Calculated properties

compound, space group, functional, result
F6InTl3, "Fm-3m, #225", r2SCAN, density ρ 6.95 g/cm^3
Ge3RhY, "I4mm, #107", r2SCAN, V/N 18.9 A^3/atom
AgCu(NH3)4(SCN)3, "C2/m, #12", r2SCAN+rVV10, net magnetic moment μ 0.00 μB/atom
GdNiSi2, Cmcm, r2SCAN, magnitude of the Ni quadrupole coupling constant 2.57 MHz; Ni NQR frequency ν_NQR (highest line) 1.42 MHz